Calculated properties

[r²SCAN] VN (Fm-3m), in shear on (111) along [11-2], other stresses relaxed (remark: in r2SCAN the structure is unstable, or nearly so, even before it's strained): min. V-N distance at max. stress (neighbors defined at zero strain) = 1.82 Å, max. V-N interatomic distance at max. stress (zero-strain neighbor list) = 2.43 Å